DFT results

According to r²SCAN, tin solute at the Σ9 (114)[1-10] coincidence-site-lattice symmetric tilt boundary in bcc molybdenum (Mo-site substitution, d = 2.1 Å from the GB plane, GB area per solute 0.84 nm²) (remark: this method missed its lab check) has an E_seg relative to a substitutional site in bulk Mo (negative if bound) of -0.46 eV.